{"formula": "CaAg2", "sg": "Imma", "case": "single-crystalline, (001) top surface, in-plane current with I ⟂ [100], specularity parameter p = 0 at all surfaces", "xc": "r²SCAN + a Boltzmann size-effect model", "remark": "not checked against measurements; its bulk resistivity comes from a calculation that missed its lab check", "resistivity at 295 K for a film thickness of 5 nm [micro-ohm cm]": 24.0, "resistivity at 295 K for a film thickness of 10 nm [micro-ohm cm]": 17.7, "resistivity at 295 K for a film thickness of 20 nm [micro-ohm cm]": 14.0}
{"formula": "WPt2", "sg": "Immm", "case": "(001) top surface, current in that plane and perpendicular to [100], single crystal with fully diffuse surfaces", "xc": "r²SCAN + a Boltzmann size-effect model", "remark": "not checked against measurements; its bulk resistivity comes from a calculation that missed its lab check", "resistivity at 295 K for a film thickness of 5 nm [micro-ohm cm]": 30.0, "resistivity at 295 K for a film thickness of 10 nm [micro-ohm cm]": 25.2, "resistivity at 295 K for a film thickness of 20 nm [micro-ohm cm]": 22.8}